Computed values

At the vdW-DF-cx level, germanium(IV) sulfide (P63mc) shows a theoretical excess of a free layer's least direct gap over its band gap of 0.47 eV, a depth of a free layer's highest filled level below the vacuum's of 6.44 eV, a step in the vacuum level across a free layer of 0.00 eV, a theoretical excess of a free layer's band gap over the crystal's of 0.29 eV and a net moment of a free layer of 0 μB per nm².
According to r2SCAN+D3, Te2SO7 (Pmn21) has a theoretical excess of a free layer's least direct gap over its band gap of 0.20 eV, a depth of a free layer's highest filled level below the vacuum's of 8.56 eV, a step in the vacuum level across a free layer of 0.00 eV, a theoretical excess of a free layer's band gap over the crystal's of -0.05 eV and a net moment of a free layer of 0 μB per nm².
At the r2SCAN+D3 level, SbSe2 (C2/m) (orbitals: Sb Se) shows a theoretical excess of a free layer's least direct gap over its band gap of 0.49 eV, a depth of a free layer's highest filled level below the vacuum's of 5.24 eV, a step in the vacuum level across a free layer of 0.00 eV, a theoretical excess of a free layer's band gap over the crystal's of 0.44 eV and a net moment of a free layer of 0 μB per nm².
According to r2SCAN+D3, hexagonal gallium(II) telluride (P63/mmc) has a theoretical excess of a free layer's least direct gap over its band gap of 0.51 eV, a depth of a free layer's highest filled level below the vacuum's of 5.50 eV, a step in the vacuum level across a free layer of 0.00 eV, a theoretical excess of a free layer's band gap over the crystal's of 1.29 eV and a net moment of a free layer of 0 μB per nm².
At the optB86b-vdW level, mercuric thiocyanate (C2/m) shows a theoretical excess of a free layer's least direct gap over its band gap of 0.07 eV, a depth of a free layer's highest filled level below the vacuum's of 6.09 eV, a step in the vacuum level across a free layer of 0.00 eV, a theoretical excess of a free layer's band gap over the crystal's of 0.31 eV and a net moment of a free layer of 0 μB per nm².
According to r2SCAN+D4, rhombohedral bismuth triselenide has a theoretical excess of a free layer's least direct gap over its band gap of 0.35 eV, a depth of a free layer's highest filled level below the vacuum's of 6.19 eV, a step in the vacuum level across a free layer of 0.00 eV, a theoretical excess of a free layer's band gap over the crystal's of 0.52 eV and a net moment of a free layer of 0 μB per nm².
According to rev-vdW-DF2, BiInSe3 (R3m) has a theoretical excess of a free layer's least direct gap over its band gap of 0.34 eV, a depth of a free layer's highest filled level below the vacuum's of 6.11 eV, a step in the vacuum level across a free layer of 0.35 eV, a theoretical excess of a free layer's band gap over the crystal's of 0.43 eV and a net moment of a free layer of 0 μB per nm².
At the r2SCAN+D3 level, boron nitride (Fmm2) shows a theoretical excess of a free layer's least direct gap over its band gap of 0.12 eV, a depth of a free layer's highest filled level below the vacuum's of 6.03 eV, a step in the vacuum level across a free layer of 0.00 eV, a theoretical excess of a free layer's band gap over the crystal's of 1.28 eV and a net moment of a free layer of 0 μB per nm².
According to r2SCAN+rVV10, Cu2CrSe4 (P-42m) (orbitals: Cr Cu Se) has a theoretical excess of a free layer's least direct gap over its band gap of 0.38 eV, a depth of a free layer's highest filled level below the vacuum's of 5.10 eV, a step in the vacuum level across a free layer of 0.00 eV, a theoretical excess of a free layer's band gap over the crystal's of 0.09 eV and a net moment of a free layer of 0 μB per nm².
According to r2SCAN+rVV10, Ge3As2P (C2/m) has a theoretical excess of a free layer's least direct gap over its band gap of 0.08 eV, a depth of a free layer's highest filled level below the vacuum's of 5.69 eV, a step in the vacuum level across a free layer of 0.00 eV, a theoretical excess of a free layer's band gap over the crystal's of 1.24 eV and a net moment of a free layer of 0 μB per nm².
At the r2SCAN+D3 level, Bi2TeS2 (R3m) shows a theoretical excess of a free layer's least direct gap over its band gap of 0.14 eV, a depth of a free layer's highest filled level below the vacuum's of 6.10 eV, a step in the vacuum level across a free layer of 0.88 eV, a theoretical excess of a free layer's band gap over the crystal's of 0.40 eV and a net moment of a free layer of 0 μB per nm².
At the r2SCAN+D3 level, tellurium disulfide (R-3m) shows a theoretical excess of a free layer's least direct gap over its band gap of 0.73 eV, a depth of a free layer's highest filled level below the vacuum's of 6.20 eV, a step in the vacuum level across a free layer of 0.00 eV, a theoretical excess of a free layer's band gap over the crystal's of 0.27 eV and a net moment of a free layer of 0 μB per nm².
According to r2SCAN+rVV10, DyBr2Cl (C2/m) (remark: 4f levels left out) has a theoretical excess of a free layer's least direct gap over its band gap of 0.08 eV, a depth of a free layer's highest filled level below the vacuum's of 7.94 eV, a step in the vacuum level across a free layer of 0.00 eV, a theoretical excess of a free layer's band gap over the crystal's of 0.42 eV and an exfoliation energy of 9.6 meV/Å².